* hexagonal Laves phase TaFe2: PBEsol Ta spin moment 0.07 μ_B, Fe spin moment 0.81 μ_B